According to HSE, Ta₃TiW₄ in P4/mmm (remark: without LO-TO splitting) has a highest zone-center phonon of 271 cm-1.

According to WC, Ag₂Al in Cmmm (remark: without LO-TO splitting) has a highest zone-center phonon of 251 cm-1.

According to PET-OMat-S+D3(BJ) (machine-learned potential), ordered LuI₀.₅Cl₀.₅Br₂ in P1 (fixed In₂IClBr₄ cell) (remark: without LO-TO splitting) has a highest zone-center phonon of 241 cm-1.

According to HSE, inverse Heusler Fe₂CoSi in F4̄3m (+1.5% (001) biaxial strain) (remark: doubtful: the run may have ended in a false, metastable or unconverged electronic or spin state; without LO-TO splitting) has a highest zone-center phonon of 338 cm-1.

At the MACE-MPA-0+D3(BJ) (machine-learned potential) level, As₃S₃O₂ in I4/mmm (remark: without LO-TO splitting) shows a highest zone-center phonon of 595 cm-1.

According to optPBE-vdW, PdAl₂ in Fm3̄m (remark: without LO-TO splitting) has a highest zone-center phonon of 265 cm-1.

At the r²SCAN level, In₃AlNAs₃ in Cm (remark: without LO-TO splitting) shows a highest zone-center phonon of 478 cm-1.

At the PET-MAD-S 1.6 (machine-learned potential) level, BaAu₂GaGe in I4̄m2 (remark: without LO-TO splitting) shows a highest zone-center phonon of 162 cm-1.

According to PET-OMAD-S (machine-learned potential), Cu2InAlS4 in I-42m (remark: without LO-TO splitting) has a highest zone-center phonon of 444 cm-1.

At the r²SCAN level, BaZnTe₂O₇ in Ama2 (remark: without LO-TO splitting) shows a highest zone-center phonon of 787 cm-1.

At the GGA-PBEsol level, ordered Cs₀.₂₅Rb₀.₅K₀.₂₅H in P4/mmm (-4.5% (001) biaxial strain) (remark: without LO-TO splitting) shows a highest zone-center phonon of 755 cm-1.

At the HSE level, SrCu₂Te₂ in I4/mmm (-2.4% axial strain in the [100] direction) (remark: without LO-TO splitting) shows a highest zone-center phonon of 140 cm-1.

At the HSE level, Ag5Ge in C2/m (remark: without LO-TO splitting) shows a highest zone-center phonon of 155 cm-1.

According to GGA-PBEsol, Ca₂Rh₃As in R3̄m (remark: without LO-TO splitting) has a highest zone-center phonon of 276 cm-1.

According to r²SCAN, In₃GaAl₂As₆ in P3m1 (remark: without LO-TO splitting) has a highest zone-center phonon of 369 cm-1.

According to GGA-PBEsol, GaAl₂N₃ in I4/mmm (-0.8% (001) biaxial strain) (remark: without LO-TO splitting) has a highest zone-center phonon of 704 cm-1.